SrCuO2, (100) film, about 9 Å thick, with Zn for the outermost Cu | DFT-r2SCAN | magnetic moment per atom 0.01 μ_B/atom
CoCuAl(100) slab (space group P2$_{1}$/m), thickness t = 3.8 Å | DFT (LDA) | magnetic moment per atom 0.44 μ_B/atom